Computed values

1. gaseous CFI3, name: fluorotriiodomethane: ωB97X-D3(BJ) zero point energy (ZPE) 0.235 eV, min. harmonic vib. freq. 104 cm-1, largest harmonic wavenumber 1075 cm-1
2. gaseous Ru(CO)4(thf)⁺, doublet, cation of: tetracarbonyl(tetrahydrofuran)ruthenium: ωB97X-D3(BJ) zero point energy (ZPE) 4.170 eV
3. gaseous ZrCl3(OAc)⁻, doublet, anion of: (acetato)trichlorozirconium: ωB97X-D3(BJ) zero point energy (ZPE) 1.482 eV
4. gaseous Si(OSiH3), name: (siloxo)silicon: ωB97X-D3(BJ) zero point energy (ZPE) 0.811 eV, min. harmonic vib. freq. 71 cm-1, largest harmonic wavenumber 2271 cm-1